First-principles data

With HSE06, we obtain for La vacancy in orthorhombic LaInO3 in Pnma a (3−/+) defect level above the top of the valence band of 1.35 eV and a (3−/+) defect level below the bottom of the conduction band of 2.95 eV.
Calculations on a Li-on-Sb antisite defect (Li(Sb)) in Li3O4Sb in P2/c with r²SCAN with HSE06 band edges yield a (3−/2−) defect level above the top of the valence band of 3.02 eV, a (3−/2−) defect level below the bottom of the conduction band of 2.13 eV, a (4−/3−) defect level above the top of the valence band of 3.51 eV and a (4−/3−) defect level below the bottom of the conduction band of 1.64 eV.
With r²SCAN with HSE06 band edges, we obtain for C on O's site in Na2PdO2 in Immm a (0/+) defect level above the top of the valence band of 0.81 eV, a (0/+) defect level below the bottom of the conduction band of 2.30 eV, a (−/0) defect level above the top of the valence band of 1.98 eV and a (−/0) defect level below the bottom of the conduction band of 1.13 eV.
With HSE06, we obtain for Li replacing Ca (Li(Ca)) in aragonite CCaO3 in Pnma (remark: further charges may be stable) a (−/0) defect level above the top of the valence band of 0.69 eV and a (−/0) defect level below the bottom of the conduction band of 5.53 eV.
Calculations on Hf on Al's site next to Zr on Al's site in alpha-Al2O3 in R-3c with r2SCAN yield a (+/2+) defect level above the top of the valence band of 4.27 eV, a (0/+) defect level above the top of the valence band of 5.05 eV, a (−/0) defect level above the top of the valence band of 5.98 eV and a (2−/−) defect level above the top of the valence band of 7.04 eV.
With r²SCAN+rVV10 with HSE06 band edges, we obtain for a Mg monovacancy (V(Mg)) in ordered Mg0.5Cd0.5Se in R3m a (2−/−) defect level above the top of the valence band of 1.34 eV and a (2−/−) defect level below the bottom of the conduction band of 0.97 eV.
With r²SCAN+rVV10 with HSE06 band edges, we obtain for interstitial H (H(i)) in Br3InK in P-3 a (0/+) defect level above the top of the valence band of 2.19 eV, a (0/+) defect level below the bottom of the conduction band of 1.13 eV, a (−/0) defect level above the top of the valence band of 2.27 eV and a (−/0) defect level below the bottom of the conduction band of 1.06 eV.
Calculations on an Al monovacancy (V(Al)) in Al2F2GeO4 in Pnma with HSE06 yield a (3−/2−) defect level above the top of the valence band of 3.02 eV and a (3−/2−) defect level below the bottom of the conduction band of 3.45 eV.